Computed values

According to PBEsol, Pt3Si3Ti2Zr (space group No. 156) (+2% biaxial strain in the (0001) plane) has a mean electron effective mass of 0.49 m_e. According to r2SCAN+D3(BJ)-ATM, C3H5N9 (space group P-1) (+3% biaxial strain in the (001) plane, other dimensions held) has a mean electron effective mass of 2.72 m_e. At the r2SCAN+SOC level, Br3KYb (space group No. 221) (+1.5% biaxial strain in the (111) plane, other dimensions held) shows a mean electron effective mass of 0.38 m_e. According to LDA, C4H3F2N (space group Pbca) (at 3 GPa) has a mean electron effective mass of 0.59 m_e.